First-principles data

Cs4Li4PoTe3 [I4mm] by DFT (r2SCAN) -> reciprocal of the direction-averaged inverse hole effective mass 0.783 m_0
TePI [P3m1] by TASK -> reciprocal of the direction-averaged inverse hole effective mass 0.434 m_0
CsZnBiF6 (cesium zinc bismuth fluoride) [P312] by r2SCAN+SOC (remark: doubtful) -> reciprocal of the direction-averaged inverse hole effective mass 5.993 m_0
SrCaMgAsSb [Cmc21] by DFT-LDA (remark: doubtful) -> reciprocal of the direction-averaged inverse hole effective mass 0.334 m_0